DFT results

[r²SCAN+rVV10] free-standing fluorite-type CeO2 (Fm-3m) nanosheet with (100) faces and 6 cation layers, 2 F in place of one O, substitution density 1 per 29 Å² on each surface (remark: not checked against measurements): cation Bader charge averaged over cation layer 1 on both sides (layer 1 = outermost) = 2.42 e, cation Bader charge averaged over cation layer 2 on both sides (layer 1 = outermost) = 2.38 e, cation Bader charge averaged over cation layer 3 on both sides (layer 1 = outermost) = 2.38 e